Calculated properties

r2SCAN+rVV10 predicts that an isolated slab with 6 metal-atom layers built from bulk ferroelectric Pca21 ZrO2 in the (111) orientation (polar axis c, with 1 × (OH⁻ added on the positive face and H⁺ added on the negative face), doped with 1 Si for Zr per 46 Å² cell, dopants in the middle layers) (remark: not checked against measurements; sensitive to the arrangement of H; its sign can depend on which middle layer the dopants took) has a vacuum-level offset of the doped film minus that of the undoped film (positively polarized surface relative to negatively polarized surface) of 0.33 eV.

r2SCAN ΔSCF gives a Sc-on-Si substitution neighboring O at an interstitial site in 4H-SiC (space group P63mc) (4H polytype, charge -3, on the Si site with 4 C at 1.88 to 1.89 Å, atom: O with 3 Si at 1.76 to 1.78 Å, 1 Sc at 1.98 Å and 2 C at 2.29 Å, part of the defect) (remark: such values missed their lab check) a ΔEB(O 1s) relative to O_C (q = +2) of -5.23 eV, an initial-state component of the O 1s XPS chemical shift, referenced to oxygen substituting for carbon in the +2 charge state of -6.01 eV and an O 1s XPS shift due to final-state effects (referenced to oxygen substituting for carbon in the +2 charge state) of 0.78 eV.

r2SCAN+rVV10 predicts that the etch step (*N)SiF3 + ClF3(g) → *N(ClF2) + SiF4(g) (ClF3 breaking the last Si-N back bond; once the site has reacted with 2 HF) on β-Si3N4(0001) with surface densities of 6.0 NH2/nm² and 6.0 NH/nm² (simulation cell with a 1.50 nm² cross-section parallel to the surface) has a product-state length of the new N-Cl bond of 1.60 Å.

PBEsol on HSE06 geometries gives a vacant O site neighboring H at an interstitial site in theta-Al2O3 (charge 0, spin 1/2, on the O site with 3 Al at a mean 1.79 Å, about Cs symmetry, nucleus: Al with 3 O at 1.76 to 1.80 Å and 1 H at 1.93 Å, with the most spin, mean of 2 alike) (remark: this charge is never the stable one) a ²⁷Al CQ of 13.6 MHz and a site spin magnetisation (Voronoi-cell integration) of 0.227 electrons.

RPBE//r2SCAN+rVV10 gives the ligand transfer F* + SiBr4 → Br* + SiFBr3, which hands Br to a top Li atom (originally bonded to 5 F) on LiF (100) surface (simulation cell with a 1.18 nm² cross-section parallel to the surface) (remark: r2SCAN+rVV10 missed its lab check on barriers; the saddle may be that of another motion) an intrinsic barrier from the adsorbed state of 1.03 eV, a transition state energy with respect to the separated reactants of 1.31 eV, a reverse barrier from the adsorbed products of 1.04 eV and an overall barrier including desorption (largest rise from any state to a later one) of 1.31 eV.

ωB97M-V/SMD//B3LYP-D4 predicts that the second transition state in the aqueous cleavage of the Si-N bond of SiCl(OH)2-NHSiH3 (a cluster model of nitride with leftover Cl) by HF with HCl (3 further explicit waters, etchant at 1 mol/L, its parts already together, associative path; at this point: Si-N breaks) has a Wiberg bond index of the Si–N bond to the leaving group of 0.17, a q_IAO(central Si) of 1.79 e and an IAO charge on the leaving N of -1.00 e.

hybrid DFT (HSE06) gives F on O's site next to Hf on Y's site in cubic Y2O3 (space group Ia-3) (charge -2, spin 1, on the Y site with 6 O at a mean 2.28 Å, about C1 symmetry, nucleus: F with 4 Y at 2.28 to 2.43 Å and 3 O at 2.56 to 2.61 Å, part of the defect, 4.16 Å from the atom with the most spin) a site spin magnetisation (Voronoi-cell integration) of 0.023 electrons and a local p-channel spin population (PAW-sphere projection) of 0.002 electrons.

HSE06 ΔSCF on r2SCAN+rVV10 geometries predicts that a Cl atom (in Cl5Si2; bonded to Si, and to Hf of the surface) of the adsorbed product of the step O-H* + Si2Cl6 → O-Si(SiCl3)Cl2* + HCl (SiCl3 = trichlorosilyl) on hydroxylated monoclinic HfO2(001), with 7.6 bridging OH per nm² (coverage 0.95 per nm²) (remark: not checked against measurements; the product may have lower forms) has a Cl 2p3/2 XPS chemical shift referenced to the Cl atom bonded to Si in the free Si2Cl6 molecule of -1.80 eV.

DFT (r2SCAN) gives a Zn atom (bonded to 4 O; to 5 O without the defect; 2.46 Å from the defect) at an O vacancy (charge +2; the missing O was bonded to 2 Ga and 2 Zn; nearest metals Ga at 2.1 Å, Zn at 2.2 Å, Zn at 2.5 Å, Ga at 2.6 Å and Ga at 3.4 Å) in amorphous In-Ga-Zn oxide (In:Ga:Zn = 1:2:1) (remark: such values missed their lab check; a learned potential made the glass) a ⁶⁷Zn NQCC (C_Q) of 20.9 MHz and a ηQ of 0.22.

hybrid DFT (HSE06) gives interstitial O near the interface of amorphous Al2O3 on amorphous InGa3Zn2O8 (0.8 Å into the amorphous InGa3Zn2O8 from interface 1, bonded to 1 O + 1 Zn at charge +1, bonded to 1 Al + 1 Ga + 1 Zn at charge -2) (remark: one site in one model; the defect moves or rebonds away from this site; its depth differs with its charge) a net magnetic moment (spin only) in charge state -1 of 1 Bohr magnetons, a shortest interatomic distance from the O atom to a bonded neighbour, Ga, charge state -1 of 1.956 Å, an intrinsic atomic orbital (IAO) partial charge of O in charge state -1 of -0.55 e and a Hirshfeld spin moment of the O atom carrying the most spin, charge state -1 of 0.74 Bohr magnetons.

optB86b-vdW on r2SCAN geometries predicts that Ta impurity in MoP (space group P-6m2) (Δμi ≤ 0 and vacancy E_f ≥ 0 as the only bounds on the rich limits, no limits from other compounds) (remark: the same calculation in r2SCAN missed its lab check; this route is in doubt) has a Mo-rich equilibrium activation enthalpy of diffusion via V_Mo, with its most stable site as the zero of energy of 6.25 eV and a Q (V_Mo mechanism, equilibrium, P-rich, from the most stable site) of 4.88 eV.

B2GP-PLYP-D3(BJ)//ωB97X-D3(BJ) gives gaseous CuO2 (name: copper dioxide) (remark: this method's mean absolute error is over its lab check's limit; the double hybrid and the other functionals disagree; a ground state's spin is unsure) an EA_ad of 4.10 eV.

r2SCAN-D4/SMD//B3LYP-D4 predicts that the formation of NH3 and GeF3(OH) from H2O and GeF3(NH2) in aqueous solution (undissociated solutes at 1 mol L⁻¹ in pure water, no explicit solvent molecules) (remark: checked against only a few measurements) has a ΔrG(25 °C) of -6.4 kJ mol⁻¹.

DFT (r2SCAN) gives a Zn atom (bonded to 4 O; 2.36 Å from the defect) at an O vacancy holding two H (charge 0; as two H on metals; the missing O was bonded to 4 Zn; nearest metals Zn at 2.0 Å, Zn at 2.1 Å, Zn at 2.4 Å, Zn at 2.8 Å and Zn at 2.9 Å) in amorphous gallium zinc oxide with an atomic Ga:Zn ratio of 1:5 (remark: such values missed their lab check; a learned potential made the glass; includes a lasting rearrangement of the glass) a ⁶⁷Zn NQCC (C_Q) of 37.7 MHz and a ηQ of 0.29.

G0W0@ωB97X-D3(BJ)//ωB97X-D3(BJ) gives gaseous Ni(MeCp)(OH) (name: hydroxo(methylcyclopentadienyl)nickel) (remark: not checked against measurements) an IE of occupied level 1, numbered from the top with degenerate levels merged of 8.2 eV, an IE of occupied level 2, numbered from the top with degenerate levels merged of 9.1 eV, an IE of occupied level 3, numbered from the top with degenerate levels merged of 9.4 eV, an IE of occupied level 4, numbered from the top with degenerate levels merged of 9.7 eV, an IE of occupied level 5, numbered from the top with degenerate levels merged of 9.9 eV and an IE of occupied level 6, numbered from the top with degenerate levels merged of 10.0 eV.

r2SCAN+rVV10 gives the reaction Si-O + H2S → Si-SH + H-O of one molecule with one Si-O bond in PSG with a 1:8 P:Si atomic ratio (modeled as Si32P4O74) (prior to exposure to the molecule, single site chosen for low TS energy: bond length 1.63 Å, attacked Si bound to 4 O, leaving O bound to 2 Si at 127° to the bond) (remark: the glass is a bond-switching model) a QTAIM charge of the attacked Si center of 3.27 e and a QTAIM charge of the leaving O atom of -1.62 e.

HSE06 on r2SCAN geometries gives an In atom (bonded to 6 O at 2.07 to 2.41 Å) in amorphous indium gallium oxide with an atomic In:Ga ratio of 3:1 (pristine, quenched model 8) (remark: such values missed their lab check, which had only other elements; a learned potential made the glass; the sign means little, as η is near 1) a ¹¹⁵In C_Q of -151 MHz.

hybrid DFT (HSE06) gives a Mo-on-In substitution neighboring a native O interstitial in c-In2O3 (charge 0, spin 1/2, on the In site with 6 O at a mean 2.19 Å, about C1 symmetry, nucleus: In with 6 O at 2.12 to 2.22 Å, 3.32 Å from the atom with the most spin) (remark: the sign means little, as η is near 1) a ¹¹⁵In nuclear quadrupole coupling constant of -127 MHz and a quadrupolar asymmetry parameter ηQ of 0.95.

DFT (r2SCAN) gives a Zn atom (bonded to 4 O at 1.92 to 2.09 Å) in amorphous Ga-Zn oxide (Ga:Zn = 1:1) (defect-free, quenched sample 6) (remark: such values missed their lab check; a learned potential made the glass) a ⁶⁷Zn NQCC (C_Q) of 21.1 MHz and a ηQ of 0.89.

DFT (PBEsol) gives bcc Mo bicrystal containing interstitial H at an asymmetric Σ75 boundary, (3 -4 0)∥(2 -11 10), misoriented by 52.2° (site at rank 148 of 210 in descending stability according to a machine-learned interatomic potential, solute atoms per area 0.67 nm⁻²) (remark: not checked against measurements) an impurity segregation energy from the most stable site in the molybdenum bulk (negative if the impurity is bound) of -0.18 eV.

DFT (r2SCAN) predicts that a S-on-O substitution neighboring a Sn-on-Si substitution in quartz (SiO2) (space group P3221) (lowest-energy configuration for each charge state) (remark: not checked against measurements) has a (+/0) donor level above the valence band of 0.62 eV, a pressure dependence of the (+1/0) level above EV, d(ET − EV)/dP of 93 meV/GPa and a pressure coefficient of the depth of the (+1/0) charge transition level below the conduction band edge of 0 meV/GPa.

DD-r2SCAN predicts that Pd on Zr's site in monoclinic ZrO2 (space group P21/c) (net spin 1 μB at charge -1 and 0 μB at charge -2, in a metastable form at charge -2) (remark: a lower electronic state was found) has a (−/2−) double acceptor level above the valence band of 3.61 eV and a (−/2−) double acceptor level below the conduction band of 2.40 eV.

DFT (r2SCAN) predicts that an O atom (bonded to 3 Ga at 1.82 to 1.98 Å) in amorphous indium gallium oxide with an atomic In:Ga ratio of 1:5 (pristine, quenched model 5) (remark: such values missed their lab check; a learned potential made the glass) has a ¹⁷O QCC (C_Q) of 4.70 MHz and a ηQ of 0.45.

LAK ΔSCF on r2SCAN geometries predicts that an O atom (neighbours Ga at 1.88 Å (which has 5 O), Zn at 1.98 Å (6 O), Ga at 1.99 Å (5 O), Zn at 2.13 Å (5 O)) in amorphous gallium zinc oxide with an atomic Ga:Zn ratio of 2:1 (pristine, quenched model 3) (remark: not checked against measurements; a learned potential made the glass) has an O 1s XPS binding energy shift vs. the mean over O atoms in the defect-free film of -0.77 eV.